At the GGA-PBE level, α-samarium metal (R-3m, rhombohedral) (remark: 4f moments left out) shows a spin moment of Sm of 0.00 μB. As measured, it has an ordered moment of 0.1 μB (rhombohedral, for Sm).
At the PBEsol+U level, B1 samarium(II) telluride (4f electrons in the valence) shows a spin moment of Sm of 5.89 μB.